{"compound": "V₂AlC (vanadium aluminium carbide)", "space_group": "P6₃/mmc", "system": "interstitial Cl atom (Clᵢ), energetically preferred site, Cl with 3 Al and 2 V neighbors", "method": "r²SCAN", "energy quantum of the softest of the three localised chlorine vibrations with the host held fixed [meV]": 37, "Cl LVM energy (middle of 3 modes, fixed host) [meV]": 37, "highest Cl vibrational frequency ħω in the rigid-lattice approximation [meV]": 50}
{"compound": "RuTi", "space_group": "Pm-3m", "system": "Cl trapped at a vacancy of Ti, Cl next to 8 Ru and 5 Ti", "method": "r²SCAN", "energy quantum of the softest of the three localised chlorine vibrations with the host held fixed [meV]": 20, "Cl LVM energy (middle of 3 modes, fixed host) [meV]": 22, "highest Cl vibrational frequency ħω in the rigid-lattice approximation [meV]": 22}
{"compound": "Ta2AlC", "space_group": "P63/mmc", "system": "Cl migration by the interstitial mechanism, at the highest saddle for diffusion in three dimensions, Cl next to 3 Ta, host C displaced off the lattice sites", "method": "r²SCAN", "lower vibrational energy ħω of Cl perpendicular to the migration path (host atoms fixed) [meV]": 60, "energy ħω of the higher of the two Cl modes transverse to the diffusion path (frozen lattice) [meV]": 60}
{"compound": "Hf (hafnium metal)", "space_group": "P6₃/mmc", "system": "Clᵢ diffusion, Cl in 6-fold Hf coordination at the rate-determining saddle point for three-dimensional diffusion", "method": "r²SCAN", "lower vibrational energy ħω of Cl perpendicular to the migration path (host atoms fixed) [meV]": 29, "energy ħω of the higher of the two Cl modes transverse to the diffusion path (frozen lattice) [meV]": 57}
{"compound": "Ti₂AlC", "space_group": "P6₃/mmc", "system": "interstitial Cl atom (Clᵢ), energetically preferred site, Cl with 2 Ti and 3 Al neighbors", "method": "r²SCAN", "energy quantum of the softest of the three localised chlorine vibrations with the host held fixed [meV]": 28, "Cl LVM energy (middle of 3 modes, fixed host) [meV]": 28, "highest Cl vibrational frequency ħω in the rigid-lattice approximation [meV]": 47}